DFT results

monoclinic ZrO2, B substituting for Zr
functional: HSE06 hybrid DFT
remark: this charge state isn't settled
minimum B–O interatomic distance in charge state +2: 1.36 Å
Δr(B) from the lattice site, q = +2: 1.38 Å

amorphous In-Ga-Zn-O (In:Ga:Zn = 5:1:3), O atom (bonded to 1 In, 1 Ga and 2 Zn; 2.69 Å from the defect) at an O vacancy holding one H (charge +1; as H on metal; the missing O was bonded to 2 In and 2 Zn; nearest metals Zn at 1.8 Å, In at 2.2 Å, In at 2.2 Å, Zn at 2.9 Å and Zn at 3.5 Å)
functional: r2SCAN meta-GGA
remark: such values missed their lab check; a learned potential made the glass
¹⁷O quadrupolar coupling constant C_Q: 1.84 MHz
asymmetry ηQ of the quadrupole coupling tensor: 0.85

CCHC* → CHC* + C* on O/Rh(211) (O precoverage = 19.7 nm⁻²), 1.07 nm² cell
functional: r²SCAN+rVV10//rev-vdW-DF2
remark: the same calculation in rev-vdW-DF2 missed its lab check on clean surfaces' barriers; the surface itself rearranges; the energy of spin polarization is rev-vdW-DF2's; may include a further rebuilding of the surface; the slab's lower magnetic state isn't used
change in transition-state energy from the clean surface, with both energies relative to the gas: 3.53 eV

a-HfO2 (6.7 OH/nm²), surface Hf atom (bonded to 6 O, and to N of the adsorbate; 3.2 Å below the adsorbate-free surface's top heavy atom) beside intact adsorbed SiH2(NMe2)2, coverage 0.84 per nm²
functional: r²SCAN on r²SCAN+rVV10 geometries
remark: one small patch, and a learned potential made the glass
ground-state partial charge on Hf from Bader analysis: 2.62 e
Bader charge of Hf with the core hole (hole charge included): 2.75 e

SiH3SiH2SiH2 adsorbed on Si-terminated PtSi(011) (axes b < a < c) precovered with 3.8 CH2CHCH2 per nm², 1.58 nm² cell
functional: rev-vdW-DF2
net QTAIM charge on the adsorbate: 0.01 e
ΔWF on adsorption: 0.16 eV
highest adsorbate normal-mode frequency (harmonic approximation): 2170 cm-1

Ca-doped wurtzite ZnO with Ca on 8.33% of cation sites, (0001) film at 0% biaxial strain, one quasi-random Zn44Ca4O48 cell, uniform polarization reversal through the layered hexagonal structure
functional: DFT-LDA
remark: not checked against measurements
polarization reversal barrier: 234.9 meV per formula unit
energy of the switched state relative to the initial state, with the dopant sites unchanged: 0.0 meV per formula unit
c-axis spontaneous polarization, half the polarization change on switching: 83.7 μC/cm2

amorphous In-Ga oxide (In:Ga = 3:1), O atom (bonded to 3 In and 1 Ga at 1.82 to 2.35 Å), defect-free, quenched sample 5
functional: r²SCAN with semicore states
remark: such values missed their lab check; a learned potential made the glass
¹⁷O quadrupolar coupling constant C_Q: -2.93 MHz

W_Hf defect near the amorphous HfO2/1L WSe2 interface, 1.8 Å into the amorphous HfO2 from interface 1, at a site bonded to 5 O
functional: TASK
remark: one site in one model; one charge is only metastable; includes a wider rearrangement of the stack; not converged with the cell's size; the same calculation in HSE06 missed its lab check
thermodynamic charge transition level ε(0/-1) relative to the valence band maximum of monolayer WSe2: 1.82 eV
thermodynamic charge transition level ε(0/-2) relative to the valence band maximum of monolayer WSe2: 1.85 eV
thermodynamic charge transition level ε(-1/-2) relative to the valence band maximum of monolayer WSe2: 1.87 eV